hexagonal boron nitride, Al-Be pair (Al_B–Be_B), at the measured lattice, charge +1, spin 1, about C1 symmetry, nucleus: Be with 3 N at 1.55 to 1.58 Å, part of the defect, 1.58 Å from the atom with the most spin
functional: DD-PBE0 on HSE06 geometries
isotropic part of the beryllium-9 hyperfine coupling tensor: 4.60 MHz
⁹Be anisotropic hyperfine parameter b (A∥ = a + 2b): -0.78 MHz
beryllium-9 nuclear quadrupole coupling constant (NQCC): 2.20 MHz
site spin magnetisation (Voronoi-cell integration): 0.001 electrons

wurtzite aluminum nitride, Be-Zr pair (Be_Al–Zr_Al), charge +1, spin 1/2, about C1 symmetry, nucleus: Be with 3 N at 1.68 to 1.72 Å, part of the defect, 2.61 Å from the atom with the most spin
functional: HSE06
isotropic part of the beryllium-9 hyperfine coupling tensor: 1.11 MHz
⁹Be anisotropic hyperfine parameter b (A∥ = a + 2b): -0.57 MHz
beryllium-9 nuclear quadrupole coupling constant (NQCC): 2.02 MHz
EFG asymmetry parameter η: 0.24
site spin magnetisation (Voronoi-cell integration): 0.007 electrons
integrated s spin density inside the atomic PAW sphere: -0.001 electrons